Calculations on the reaction O-H* + B(OiPr)3 → O-B(OiPr)2* + iPrOH (first ligand exchange) on α-cristobalite SiO2(101) with 4.9 single silanols per nm² (1.63 nm² cell) with r2SCAN+rVV10 (remark: not checked against measurements) yield an adsorption energy before reaction (negative if bound) of -1.08 eV, a reaction energy (from the separated reactants to the separated products) of -0.56 eV, a reaction energy (from the separated reactants to the adsorbed products, before desorption) of -1.23 eV and a desorption energy of the gaseous product of 0.67 eV.